{"formula": "Se2Br", "sg": "Cm", "xc": "HSE06 hybrid DFT", "theoretical least direct gap [eV]": 2.53}
{"formula": "RbAlSiO4", "sg": "P63", "xc": "r2SCAN+rVV10", "theoretical least direct gap [eV]": 5.25}
{"formula": "cristobalite-type boron phosphate", "sg": "I-4", "xc": "HSE06 hybrid DFT", "theoretical least direct gap [eV]": 9.91}
{"formula": "Li11Bi2I5", "sg": "R3m", "xc": "HSE06 hybrid DFT", "theoretical least direct gap [eV]": 1.57}